Calculated properties

1. cerium-doped ZrO2 in the polar Pca2_1 phase, Ce on 12.5% of cation sites, (001) film at 0% biaxial strain, one quasi-random Zr28Ce4O64 cell, uniform polarization reversal with oxygen crossing the cation planes, through Pbcm: DFT-PBEsol (remark: not checked against measurements) energy barrier for polarization reversal 137.9 meV per formula unit, ΔE between final and initial polarization states, E_final − E_initial, with dopants kept on their original sites -0.2 meV per formula unit, spontaneous polarization Ps (half the switched charge along c) 71.2 μC/cm2
2. gaseous BMe2(OSiMe3), name: dimethyl(trimethylsiloxy)borane: binary-encounter-Bethe (BEB) theory on G0W0 levels//ωB97X-D3(BJ) (remark: not checked against measurements) energy of the electron-impact ionisation cross-section maximum 72 eV
3. cleavage of adsorbed N2H4 into 2 surface-bound NH2 fragments on the (110) surface of molybdenum already carrying 2.3 acetylacetonate groups per square nanometer, 1.75 nm² cell, acac: acetylacetonate: harmonic transition-state theory on optB88-vdW//rev-vdW-DF2 (remark: the same calculation in rev-vdW-DF2 missed its lab check on clean surfaces' barriers; the layer has a lower arrangement that the search missed) log10(kf/s⁻¹) at 200 °C 10.4, log10(kf/s⁻¹) at 300 °C 11.0, log10(kf/s⁻¹) at 400 °C 11.4
4. (Sc, F) co-substituted perovskite BaTiO3 (1 Sc on Ti sites and 1 F on O sites per 8 formula units), lowest arrangement found, stress-free, space group Cm: r2SCAN+rVV10 (remark: not checked against measurements) average Ba–ligand bond length 2.844 Å, shortest nearest-neighbour bond length at Ba sites 2.757 Å, effective coordination number of Ba 11.9, Δr_max(Ba) from the ideal site 0.13 Å, average Ti–ligand bond length 1.944 Å, shortest nearest-neighbour bond length at Ti sites 1.811 Å